{"compound": "a single N adatom on Os(0001)", "method": "r²SCAN+rVV10", "distance to the closest Os atom at the energetically most favorable site [Å]": 1.96, "height above the topmost atom of the clean surface at the most stable adsorption site [Å]": 1.09, "Bader charge q in the most favorable site [e]": -1.01, "Hirshfeld spin moment (absolute value) of the adsorbed atom at its global-minimum adsorption site [μB]": 0.00, "ΔE(hcp − fcc) [eV]": -0.734}